Calculated properties

compound, symmetry, system, theory, remark, volume [Å³/atom]
FeP₂S₄, Pnma, at 3 GPa, DFT (r2SCAN), doubtful, 16.7
TlAg₃Se₂, C2/m, -, DFT (r2SCAN), -, 23.9